According to rev-vdW-DF2, Mo(N(CH3)2)4 adsorbed on Si-terminated tetragonal MoSi2(112) precovered with 3.6 N(CH3)2 per nm² (1.65 nm² cell) has a longest Mo-N bond length in the adsorbate of 1.95 Å and an intramolecular C–N bond length of the adsorbed species of 1.46 Å.